Simulation summary

Within PBE, the (0001) surface of Nb3Te4 (P63/m, No. 176) (film 9.1 angstroms in thickness) is found to have a density of states within about 0.2 eV of the Fermi level of 0.818 states/eV per atom.
A sheet of 1T-VTe2 (P-3m1) (2 layers) was studied in r²SCAN+rVV10, where its density of states within about 0.2 eV of the Fermi level equals 0.628 states/eV per atom, its spin polarisation near the Fermi level equals 75.49 % and its largest spin moment on one atom equals 1.594 μB.
A 2D form of IMoP (P63mc, No. 186) (5 ML) was studied in LDA, where its density of states within about 0.2 eV of the Fermi level equals 0.336 states/eV per atom.
The (100) surface of CoCuSi2 (Pmn21, No. 31) (film 5.1 angstroms in thickness) was studied in LDA, where its density of states within about 0.2 eV of the Fermi level equals 0.461 states/eV per atom.
Within LDA, the (101) surface of Zr2Al (I4/mcm) (12.7 Å film) is found to have a density of states within about 0.2 eV of the Fermi level of 1.150 states/eV per atom.
Within PBE, the (010) surface of Ge2NiPt (P21/m, No. 11) (film 3.6 angstroms in thickness) is found to have a density of states within about 0.2 eV of the Fermi level of 0.488 states/eV per atom.
HfSi2Zr (P21/m, No. 11) was studied in r2SCAN, where its density of states within about 0.2 eV of the Fermi level equals 0.213 states/eV per atom.
The (010) surface of Al2AsSb (Cm, No. 8) (film 5.3 angstroms in thickness) was studied in LDA, where its density of states within about 0.2 eV of the Fermi level equals 0.259 states/eV per atom.
BiGaInSb (R3m, No. 160) was studied in PBE+D3(BJ), where its density of states within about 0.2 eV of the Fermi level equals 0.092 states/eV per atom.
Within r²SCAN+SOC, the (11-20) surface of AsPTa2 (P-6m2, No. 187) (film 8.3 angstroms in thickness) is found to have a density of states within about 0.2 eV of the Fermi level of 0.378 states/eV per atom.
TaW2 (P-3m1, No. 164) was studied in r2SCAN, where its density of states within about 0.2 eV of the Fermi level equals 0.435 states/eV per atom and its mean Fermi velocity equals 7.262 10⁵ m/s.
Within PBE+D3(BJ), a 2D form of Se6Sn2Ti (C2/m, No. 12) (number of layers: 1) is found to have a density of states within about 0.2 eV of the Fermi level of 0.245 states/eV per atom.
Within optB86b-vdW, Ga3Nb (I4/mmm, No. 139) is found to have a density of states within about 0.2 eV of the Fermi level of 0.153 states/eV per atom.
The (11-20) surface of AgAlCu (P3m1, No. 156) (film 4.2 angstroms in thickness) was studied in PBEsol, where its density of states within about 0.2 eV of the Fermi level equals 0.543 states/eV per atom.
Within PBEsol, the (11-20) surface of NiAl2 (P-3m1) (11.1 Å film) (remark: doubtful) is found to have a density of states within about 0.2 eV of the Fermi level of 0.529 states/eV per atom.
A (10-10)-oriented film of AgLi (≈8-Å-thick layer) was studied in PBE, where its density of states within about 0.2 eV of the Fermi level equals 0.316 states/eV per atom.